According to transition-state theory on optB88-vdW//r2SCAN+rVV10, SiH2I2 adsorbed on bare tungsten(110) (1.13 nm² slab cell, gas phase at 10 Pa) (remark: not checked against measurements; a lower, reacted state exists) has a lg θ_eq for molecular adsorption at 250 °C, with no reactions considered of 0.0. According to transition-state theory on r2SCAN+rVV10, MoCl5 adsorbed on a full inhibitor layer of acetic acid (bound by AcOH → C2H3O* + O* + ½ H2; 3.9 per nm²) on bare molybdenum(110) (1.54 nm² slab cell, gas phase at 10 Pa) (remark: not checked against measurements; with estimated vibrations) has a lg θ_eq for molecular adsorption at 400 °C, with no reactions considered of 0.0. At the transition-state theory on HSE06-D3(BJ)//r2SCAN+rVV10 level, bis(cyclopentadienyl)ruthenium adsorbed on a full inhibitor layer of acetic acid (bound by AcOH + NH2* → C2H3O2* + NH3; 4.3 per nm²), less one molecule per cell, on a-Si3N4 with 4.3 NH2/nm² and 4.3 NH/nm² (1.16 nm² slab cell, gas phase at 10 Pa) (remark: not checked against measurements; one patch of a glass that a learned potential made; the slab has a lower form; with estimated vibrations) shows a lg θ_eq for molecular adsorption at 250 °C, with no reactions considered of -5.0. At the transition-state theory on HSE06-D3(BJ)//r2SCAN+rVV10 level, PCl3 adsorbed on Si(100)-(2×1):Cl with one Cl per dimer atom (1.18 nm² slab cell, gas phase at 10 Pa) (remark: not checked against measurements) shows a lg θ_eq for molecular adsorption at 250 °C, with no reactions considered of -9.1. According to transition-state theory on r2SCAN+rVV10, diethyl disulfide adsorbed on bare ruthenium(0001) (1.01 nm² slab cell, gas phase at 10 Pa) has a lg θ_eq for molecular adsorption at 250 °C, with no reactions considered of -4.3. According to transition-state theory on ωB97M-V//r2SCAN+rVV10, bis(ethylcyclopentadienyl)ruthenium adsorbed on a full inhibitor layer of 1,2,4-triazole (bound by triazole + OH* → C2H2N3* + H2O; 3.4 per nm²) on amorphous SiO2 with 4.1 OH/nm² (1.45 nm² slab cell, gas phase at 10 Pa) (remark: not checked against measurements; one patch of a glass that a learned potential made; the slab has a lower form; with estimated vibrations) has a lg θ_eq for molecular adsorption at 250 °C, with no reactions considered of -6.6. At the transition-state theory on r2SCAN+rVV10 level, bis(ethylcyclopentadienyl)ruthenium adsorbed on a full inhibitor layer of acetic acid (bound by AcOH + OH* → C2H3O2* + H2O; 6.7 per nm²) on amorphous HfO2 with 6.7 OH/nm² (1.19 nm² slab cell, gas phase at 10 Pa) (remark: not checked against measurements; one patch of a glass that a learned potential made; with estimated vibrations) shows a lg θ_eq for molecular adsorption at 250 °C, with no reactions considered of -7.9. According to transition-state theory on rev-vdW-DF2//r2SCAN+rVV10, tricarbonyl(2,3-dimethylbutadiene)ruthenium adsorbed on amorphous Al2O3 with 7.2 OH per nm² (1.11 nm² cell, gas at 10 Pa) (remark: not checked against measurements; one patch of a glass that a learned potential made; the slab has a lower form) has a lg θ_eq for molecular adsorption at 250 °C, with no reactions considered of -6.9. According to transition-state theory on r2SCAN+rVV10, ethanethiol adsorbed on bare copper(111) (0.88 nm² slab cell, gas phase at 10 Pa) has a lg θ_eq for molecular adsorption at 250 °C, with no reactions considered of -3.8. According to transition-state theory on optB88-vdW//r2SCAN+rVV10, CF3C2H4SH adsorbed on bare TiN(100) surface (1.16 nm² slab cell, gas phase at 10 Pa) (remark: not checked against measurements) has a lg θ_eq for molecular adsorption at 250 °C, with no reactions considered of -5.1.